First-principles data

optB88-vdW//r²SCAN+rVV10 predicts that the reaction [C6H6N]* + GaMe3 → Me* + [C6H6N]GaMe2 (GaMe3 = trimethylgallium) at a full inhibitor layer of aniline (bound by aniline + OH* → C6H6N* + H2O; 4.2 per nm²) on amorphous HfO2 with 6.7 OH per nm² (1.19 nm² cell) (remark: not checked against measurements; one patch of a glass that a learned potential made) has a reaction energy before product desorption, relative to the separated reactants of 0.97 eV and a net reaction energy with reactants and products at infinite separation of 0.81 eV. HSE06-D3(BJ)//r²SCAN+rVV10 gives the reaction [C8H17O3P]H* + Ru(EtCp)2 → [C8H17O3P]Ru(EtCp)* + EtCpH (Ru(EtCp)2 = bis(ethylcyclopentadienyl)ruthenium) at a full inhibitor layer of octylphosphonic acid (bound by OctPO3H2 + NH2* → PC8H18O3* + NH3; 4.3 per nm²), less one molecule per cell, on a-Si3N4 with 4.3 NH2/nm² and 4.3 NH/nm² (1.16 nm² cell) (remark: not checked against measurements; from a constrained structure, not a true saddle; its edge-sharing tetrahedra may be unusually reactive; one patch of a glass that a learned potential made; the reference layer relaxed to a lower form; the slab has a lower form) a transition-state level, with the zero of energy at the separated reactants of 1.44 eV and an activation energy Ea referenced to the adsorbed state of 2.06 eV. transition-state theory on optB88-vdW//r²SCAN+rVV10 gives the reaction Cl* + HfCp(NMe2)3 → NMe2* + Hf(C5H5)Cl(NMe2)2 (HfCp(NMe2)3 = (cyclopentadienyl)tris(dimethylamido)hafnium) on α-cristobalite SiO2(101) surface with 4.9 Cl atoms per nm² (1.63 nm² cell, gas at 10 Pa) (remark: r2SCAN+rVV10 missed its lab check on sticking probabilities; a lower path may exist) a log10 of the net turnover frequency in s⁻¹ at 150 °C, neglecting competing reactions of -6.1, a log10 of the net turnover frequency in s⁻¹ at 250 °C, neglecting competing reactions of -5.7, a log10 of the net turnover frequency in s⁻¹ at 350 °C, neglecting competing reactions of -5.4 and a log10 of the net turnover frequency in s⁻¹ at 450 °C, neglecting competing reactions of -5.1. transition-state theory on optB88-vdW//r²SCAN+rVV10 gives tricarbonyl(trimethylenemethane)ruthenium adsorbed on a full inhibitor layer of butylphosphonic acid (bound by BuPO3H2 + OH* → PC4H10O3* + H2O; 3.4 per nm²) on native oxide of molybdenum, modeled as amorphous MoO3 with 4.1 OH per nm² (1.46 nm² cell, gas at 10 Pa) (remark: not checked against measurements; one patch of a glass that a learned potential made; with estimated vibrations) a log10 θ_mol,eq (fractional, non-reactive) at 250 °C of -7.6. rev-vdW-DF2//r²SCAN+rVV10 predicts that an inhibitor layer of benzenethiol (bound by PhSH → C6H5S* + ½ H2) on bare molybdenum(110) (1.54 nm² cell) (remark: r2SCAN+rVV10 missed its lab check on layers' densities and losses) has a maximum coverage before sites run out or added molecules gain over 2.0 eV less than the first of 2.0 molecules per nm². optB88-vdW//r²SCAN+rVV10 predicts that the reaction C4H11O3Si* + H2 → Si(nBu)(OH)3 + H* at a full inhibitor layer of butyltrihydroxysilane (bound by Si(nBu)(OH)3 → SiC4H11O3* + ½ H2; 5.6 per nm²) on pristine TiN(100) (1.78 nm² cell) (remark: r2SCAN+rVV10 missed its lab check on layers' densities and losses) has a reaction energy before product desorption, relative to the separated reactants of 2.46 eV, a net reaction energy with reactants and products at infinite separation of 3.02 eV and a desorption energy of the gaseous by-product of 0.57 eV. optB88-vdW//r²SCAN+rVV10 predicts that the reaction Mo(CO)3(cht·H)* + H2 → MoH(CO)3(cht·H)* + H* (with that H on an atom that held the fragment) on amorphous WO3 with 4.1 OH per nm² (a model of tungsten's native oxide), carrying the product of O-H* + Mo(cht)(CO)3 → O-Mo(CO)3(cht·H)* (1.46 nm² cell) (remark: not checked against measurements; a lower path may exist; an unconfirmed saddle; one patch of a glass that a learned potential made; the precursor's own reaction is doubtful) has an activation energy Ea referenced to the adsorbed state of 1.14 eV and a transition-state level, with the zero of energy at the separated reactants of 1.00 eV. transition-state theory on rev-vdW-DF2//r²SCAN+rVV10 gives the reaction [C3H4F3S]* + HfCl4 → Cl* + [C3H4F3S]HfCl3 at a full inhibitor layer of CF3C2H4SH (bound by CF3C2H4SH → C3H4SF3* + ½ H2; 6.1 per nm²), less one molecule per cell, on bare copper(111) (1.48 nm² cell, gas at 10 Pa) (remark: not checked against measurements; from a constrained structure, not a true saddle; the reference layer relaxed to a lower form; with estimated vibrations) an Arrhenius activation energy at 250 °C, relative to the adsorbed state of 2.31 eV, a base-10 logarithm of the unimolecular rate constant from the adsorbed state in s⁻¹ at 250 °C of -9.5 and a log10 of the reaction probability per impingement at T = 250 °C of -23.7.